First-principles data

r2SCAN shifted to the HSE06 gap predicts that Sc3(SeO3)4F [P63] has a long-wavelength refractive index of 1.88, an optical permittivity ε_opt of 3.53, a real part of the complex refractive index at 589 nm of 1.91, a long-wavelength birefringence of 0.042, a Δn at 589 nm of 0.044 and an Abbe no. of 38.

DFT-r2SCAN gives La3FeAl3Si2 [P-62m, hexagonal] a net magnetic moment μ of 0.00 μB/atom.